Calculated properties

compound & symmetry & case & method & result \\
\hline
Sc3B5C & P-62m & - & DFT (r2SCAN) & rigidity modulus 216 GPa; tensile modulus 482 GPa \\
BaSnTeO6 & P312 & (0001)-oriented surface & DFT (r2SCAN) & ionization potential (IP) 4.53 eV \\
CdI2-type rhodium ditelluride & - & spin-orbit: if heavy & Eliashberg theory (on r2SCAN's linear response, with PBEsol's spin-orbit correction) & isotropic Eliashberg T_c (r2SCAN, SOC-corrected where applicable) 2.9 K; anisotropic Migdal–Eliashberg critical temperature T_c (r²SCAN, SOC-corrected where applicable) 3.0 K; r2SCAN e-ph coupling parameter λ (incl. SOC correction, if any) 0.74; logarithmic moment ω_log of the Eliashberg spectral function at the r2SCAN level, after any spin-orbit correction 8.9 meV; linear specific heat coefficient γ_el (r2SCAN, incl. any SOC correction) 7.04 mJ/(mol K²); defect-free London length λ_L calculated with r2SCAN, including the spin-orbit correction if any 56 nm \\
TlHf2V3O12 & R-3c & - & DFT (r2SCAN) & B_0 97 GPa \\
YIn11N12 & Cmc21 & (010)-oriented surface & r2SCAN+rVV10 & surface energy γ 1.59 J/m2 \\
LiCaSbSiO6 & P42/n & - & DFT (r2SCAN) & formation energy per atom -2.41 eV/atom \\
Na12Sr2Ca(CN2)9 & P-3m1 & - & DFT (r2SCAN) & volume 13.5 Å3/atom \\
CsNaY3(O2)F9 & P-6m2 & - & hybrid DFT (HSE06) & theoretical E_g 6.60 eV \\
LiAl3 & R-3m & spin-orbit: if heavy & linear response in r2SCAN & r2SCAN e-ph coupling parameter λ (incl. SOC correction, if any) 0.51 \\
Cd5Te4S & R3m & - & perturbation theory (r2SCAN) & high-frequency dielectric constant ε_∞ used in the AMSET calculation 7.3 \\
PtAlO2 & R-3m & - & DFT (r2SCAN) & net magnetization 0.00 μB per atom \\
Li3BeC2 & Cm & - & vdW-DF-cx & ρ_calc 1.36 g cm⁻³; decomposition energy ΔE_d (compound minus competing phases) 80 meV/atom; DOS at E_F 0.11 per eV per atom \\